Task: estimate the HSE06 + one-dimensional multiphonon theory result for an Au–Li defect pair (Au_Si–Li_i) in Si (total magnetic moment 1 μB for q = -1 and 0 μB for q = -2) (remark: the carrier changes its orbital on the way; such values missed their lab check badly, and real capture can be far faster).
Answer: direct non-radiative multiphonon capture cross-section for electrons at 300 K, defect initially in charge state -1 1.3e-17 cm², direct non-radiative multiphonon capture cross-section for electrons at 150 K, defect initially in charge state -1 4e-18 cm², direct non-radiative multiphonon capture cross-section for electrons at 450 K, defect initially in charge state -1 1.8e-17 cm², Cn (300 K, direct multiphonon capture, defect charge q = -1 before capture) 2.6e-10 cm³/s and thermal activation energy of σn near 300 K, electron capture at q = -1 0.03 eV

Task: estimate the HSE06 + one-dimensional multiphonon theory result for a Ge–Hf defect pair (GeSi–HfSi) in beta-Si3N4 (total magnetic moment 0 μB for q = 0 and 1 μB for q = -1) (remark: one charge is never the lowest (negative U); the pair isn't bound at some charges; such values missed their lab check badly, and real capture can be far faster).
Answer: direct non-radiative multiphonon capture cross-section for electrons at 300 K, defect initially in charge state 0 3.1e-14 cm², direct non-radiative multiphonon capture cross-section for electrons at 150 K, defect initially in charge state 0 4.1e-14 cm², direct non-radiative multiphonon capture cross-section for electrons at 450 K, defect initially in charge state 0 2.7e-14 cm², Cn (300 K, direct multiphonon capture, defect charge q = 0 before capture) 4.3e-07 cm³/s and thermal activation energy of σn near 300 K, electron capture at q = 0 -0.01 eV

Task: estimate the HISS + one-dimensional multiphonon theory with HSE06 coupling result for a C–P defect pair (CSi–PSi) in 4H-SiC (kk configuration on Si sites, total magnetic moment 1 μ_B for q = 0 and 0 μ_B for q = -1) (remark: one charge is never the lowest (negative U); from an extrapolated curve; other routes probably dominate; such values missed their lab check badly, and real capture can be far faster).
Answer: σp (direct multiphonon, 300 K, q = -1) 5e-23 cm²

Q: What does HISS + one-dimensional multiphonon theory with HSE06 coupling give for an As dopant on an Al site (AsAl) in sapphire (Al2O3) (total magnetic moment 0 μB for q = 0 and 1 μB for q = -1) (remark: depends on where the coupling is taken; such values missed their lab check badly, and real capture can be far faster)?
A: The direct non-radiative multiphonon capture cross-section for electrons at 300 K, defect initially in charge state 0 is 9e-15 cm².

Task: estimate the DD-r2SCAN + one-dimensional multiphonon theory with HSE06 coupling result for an Au dopant on a Ti site (AuTi) in rutile TiO2 (P42/mnm, No. 136) (total magnetic moment 0 μB for q = -1 and 1 μB for q = -2) (remark: depends on the cell's size; the host also self-traps holes; a lower state was found; other routes probably dominate; depends on where the coupling is taken; such values missed their lab check badly, and real capture can be far faster).
Answer: σp (direct multiphonon, 300 K, q = -2) 1.5e-23 cm²

Task: estimate the HISS + one-dimensional multiphonon theory with HSE06 coupling result for Sn on Ga's site next to a vacancy of In in InGaZnO4 (P2/m) (with its cations ordered, on the In site with 6 O neighbours at a mean 2.19 Å, net spin 2 μB at charge 0 and 1 μB at charge -1) (remark: one charge is never the lowest (negative U); the same atoms are lower as another defect; from an extrapolated curve; near or past the s-wave limit, so it only shows fast capture; such values missed their lab check badly, and real capture can be far faster).
Answer: σp (direct multiphonon, 300 K, q = -1) 5.7e-14 cm²

Task: estimate the r2SCAN + one-dimensional multiphonon theory with HSE06 coupling result for a Mo dopant on a Cd site (MoCd) in CdTe (total magnetic moment 2 μB for q = +2 and 3 μB for q = +1) (remark: from an extrapolated curve; such values missed their lab check badly, and real capture can be far faster).
Answer: σp (direct multiphonon, 300 K, q = +1) 7.2e-16 cm²

Q: What does HSE06 + one-dimensional multiphonon theory give for a Ca–Si defect pair (CaGa–SiGa) in GaN (total magnetic moment 1 μB for q = +1 and 0 μB for q = 0) (remark: such values missed their lab check badly, and real capture can be far faster)?
A: The σp (direct multiphonon, 300 K, q = 0) is 4.9e-15 cm², the σp (direct multiphonon, 150 K, q = 0) is 5e-15 cm², the σp (direct multiphonon, 450 K, q = 0) is 4.8e-15 cm², the direct multiphonon rate coefficient for hole capture at T = 300 K into the defect with initial charge q = 0 is 4.9e-08 cm³/s and the activation energy of the hole capture cross section near 300 K for charge state 0 is 0.00 eV.

Q: What does DD-r2SCAN + one-dimensional multiphonon theory with HSE06 coupling give for a N dopant on an O site (NO) in rhombohedral perovskite LaAlO3 (total magnetic moment 1 μB for q = 0 and 0 μB for q = -1) (remark: from an extrapolated curve; other routes probably dominate; such values missed their lab check badly, and real capture can be far faster)?
A: The σp (direct multiphonon, 300 K, q = -1) is 2.1e-20 cm².

Task: estimate the HSE06 + one-dimensional multiphonon theory result for a Ca–H defect pair (Ca_Al–H_i) in AlN (μ_tot(q = 0) = 0 μB, μ_tot(q = -1) = 1 μB, q = -1 in a metastable atomic configuration) (remark: one charge is never the lowest (negative U); one vibration describes it poorly; other routes probably dominate; such values missed their lab check badly, and real capture can be far faster).
Answer: σp (direct multiphonon, 300 K, q = -1) 6.8e-20 cm², σp (direct multiphonon, 150 K, q = -1) 7.3e-20 cm², σp (direct multiphonon, 450 K, q = -1) 1.3e-19 cm², direct multiphonon rate coefficient for hole capture at T = 300 K into the defect with initial charge q = -1 6.3e-13 cm³/s and activation energy of the hole capture cross section near 300 K for charge state -1 0.02 eV

Task: estimate the HISS + one-dimensional multiphonon theory with HSE06 coupling result for a N–N defect pair (NO–NO) in monoclinic HfO2 (O sites with 3 Hf ligands, mean bond length 2.08 Å, and 3 Hf ligands, mean bond length 2.08 Å, net spin moment 2 μB when the charge is +2 and 1 μB when it is +1) (remark: the spin is unsure; the host also self-traps holes; such values missed their lab check badly, and real capture can be far faster).
Answer: σp (direct multiphonon, 300 K, q = +1) 2.8e-23 cm²

Q: What does r2SCAN + one-dimensional multiphonon theory with HSE06 coupling give for a Hf–F defect pair (Hf_Si–F_i) in α-quartz SiO2 (P3221, No. 154) (μ_tot(q = +1) = 0 μB, μ_tot(q = 0) = 1 μB, q = +1 in a metastable atomic configuration) (remark: the same atoms are lower as another defect; one vibration describes it poorly; one charge would lose its carrier to a band; from an extrapolated curve; other routes probably dominate; such values missed their lab check badly, and real capture can be far faster)?
A: The direct non-radiative multiphonon capture cross-section for electrons at 300 K, defect initially in charge state +1 is 3.4e-24 cm².

Q: What does DD-r2SCAN + one-dimensional multiphonon theory with HSE06 coupling give for a Cu dopant on a Ga site (CuGa) in GaP (total magnetic moment 1 μB for q = -1 and 0 μB for q = -2) (remark: from an extrapolated curve; other routes probably dominate; such values missed their lab check badly, and real capture can be far faster)?
A: The σp (direct multiphonon, 300 K, q = -2) is 5.9e-24 cm².

Q: What does HISS + one-dimensional multiphonon theory with HSE06 coupling give for a Mg–H defect pair (Mg_Hf–H_i) in HfZrO4 (Pc, No. 7) (total magnetic moment 1 μB for q = -2 and 0 μB for q = -3) (remark: one charge is never the lowest (negative U); the pair isn't bound at some charges; one vibration describes it poorly; the host also self-traps holes; other routes probably dominate; such values missed their lab check badly, and real capture can be far faster)?
A: The σp (direct multiphonon, 300 K, q = -3) is 1.8e-18 cm².

Q: What does HISS + one-dimensional multiphonon theory with HSE06 coupling give for Si on Y's site in cubic Y2O3 (Ia-3) (on the Y site with 6 O neighbours at a mean 2.28 Å, net spin 1 μB at charge +2 and 0 μB at charge +1) (remark: the host also self-traps holes; such values missed their lab check badly, and real capture can be far faster)?
A: The σp (direct multiphonon, 300 K, q = +1) is 3.9e-19 cm².

Task: estimate the HISS + one-dimensional multiphonon theory with HSE06 coupling result for an As dopant on an O site (AsO) in monoclinic ZrO2 (3-fold Zr-coordinated O site, mean distance 2.09 Å, total magnetic moment 0 μB for q = +5 and 1 μB for q = +4, metastable configuration for q = +4) (remark: it has rearranged away from the named sites; one charge is never the lowest (negative U); from an extrapolated curve; other routes probably dominate; depends on where the coupling is taken; such values missed their lab check badly, and real capture can be far faster).
Answer: direct non-radiative multiphonon capture cross-section for electrons at 300 K, defect initially in charge state +5 6.6e-19 cm²

Task: estimate the HSE06 + one-dimensional multiphonon theory result for a missing Ge atom (VGe) in hexagonal GeO2 (μ_tot(q = 0) = 0 μB, μ_tot(q = -1) = 1 μB, q = -1 in a metastable atomic configuration) (remark: one charge is never the lowest (negative U); from an extrapolated curve; such values missed their lab check badly, and real capture can be far faster).
Answer: direct non-radiative multiphonon capture cross-section for electrons at 300 K, defect initially in charge state 0 1.2e-17 cm², direct non-radiative multiphonon capture cross-section for electrons at 150 K, defect initially in charge state 0 1.8e-20 cm², direct non-radiative multiphonon capture cross-section for electrons at 450 K, defect initially in charge state 0 1.5e-16 cm², Cn (300 K, direct multiphonon capture, defect charge q = 0 before capture) 2.2e-10 cm³/s and thermal activation energy of σn near 300 K, electron capture at q = 0 0.19 eV